r2SCAN, harmonic run on BaAc2PdO5 (space group P4/mbm), element: Ba finished: 1D u_rms(Ba) at 298 K (r2SCAN) = 0.133 Å